r2SCAN+rVV10 with HSE06 band edges predicts that a tetragonal CdSnAs2(100)/cubic BaSnO3(110) junction, coincidence cell 3 has a valence offset (film less substrate) of 3.03 eV and a conduction offset (film less substrate) of 0.636 eV.
r2SCAN+rVV10 with HSE06 band edges predicts that an orthorhombic Mg2SiO4(101)/cubic ZnSe(100) junction has a valence offset (film less substrate) of -2.03 eV and a conduction offset (film less substrate) of 2.41 eV.
r2SCAN+rVV10 with HSE06 band edges predicts that a rhombohedral RbNdS2(10-14)/triclinic In4Sn3O12(001) junction (remark: 4f levels left out) has a valence offset (film less substrate) of 1.42 eV and a conduction offset (film less substrate) of 1.72 eV.
r2SCAN+rVV10 with HSE06 band edges gives a cubic HfPdSn(100)/stannite Cu2CdSnTe4(001) junction a valence offset (film less substrate) of 0.132 eV and a conduction offset (film less substrate) of 0.200 eV.
r2SCAN+rVV10 with HSE06 band edges predicts that F-43m ZnSe(110) on I-42d CuGaSe2(101), fit 2 has a valence offset (film less substrate) of -0.574 eV and a conduction offset (film less substrate) of 0.404 eV. Experiment gives the interface of ZnSe with CuGaSe2 (chalcopyrite) a valence band offset of 0.6 eV (in size, XPS).
r2SCAN+rVV10 with HSE06 band edges gives an orthorhombic InBr(110)/tetragonal CuInSe2(110) junction a valence offset (film less substrate) of 0.238 eV and a conduction offset (film less substrate) of 0.802 eV.
r2SCAN+rVV10 with HSE06 band edges predicts that a monoclinic ZrS3(001)/cubic ZnS(110) junction has a valence offset (film less substrate) of -0.769 eV and a conduction offset (film less substrate) of -2.21 eV.
r2SCAN+rVV10 with HSE06 band edges gives P-3m1 CaMg2Bi2(0001) on P63/mmc BaAgSb(11-20), fit 2 a valence offset (film less substrate) of 0.0936 eV and a conduction offset (film less substrate) of 0.309 eV.
r2SCAN+rVV10 with HSE06 band edges gives a PbFCl-type CaHBr(001)/trigonal Ge2Sb2Te5(0001) junction a valence offset (film less substrate) of -2.72 eV and a conduction offset (film less substrate) of 2.10 eV.
r2SCAN+rVV10 with HSE06 band edges predicts that a tetragonal CuAlSe2(103)/hexagonal K3P(10-10) junction has a valence offset (film less substrate) of -1.16 eV and a conduction offset (film less substrate) of 0.273 eV.
r2SCAN+rVV10 with HSE06 band edges predicts that P21/c La2SiO5(010) on P42/mnm SnO2(100), fit 3 has a valence offset (film less substrate) of 0.607 eV and a conduction offset (film less substrate) of 4.00 eV.
r2SCAN+rVV10 with HSE06 band edges predicts that Fm-3m HgF2(111) on R-3c Al2O3(0001) has a valence offset (film less substrate) of -0.402 eV and a conduction offset (film less substrate) of -6.11 eV.
r2SCAN+rVV10 with HSE06 band edges predicts that Pm-3m KTaO3(100) on Pm-3m BaSnO3(100) has a valence offset (film less substrate) of -1.20 eV and a conduction offset (film less substrate) of -0.358 eV.
r2SCAN+rVV10 with HSE06 band edges gives a rhombohedral NaYS2(10-14)/cubic Si(100) junction, coincidence cell 3 a valence offset (film less substrate) of -2.17 eV and a conduction offset (film less substrate) of -0.109 eV.
r2SCAN+rVV10 with HSE06 band edges gives a tetragonal CuAlS2(110)/rock-salt NaI(110) junction a valence offset (film less substrate) of 1.14 eV and a conduction offset (film less substrate) of -0.193 eV.
r2SCAN+rVV10 with HSE06 band edges predicts that Pnma GeSe(100) on C2/c Lu2SiO5(11-1) has a valence offset (film less substrate) of 3.53 eV and a conduction offset (film less substrate) of -1.65 eV.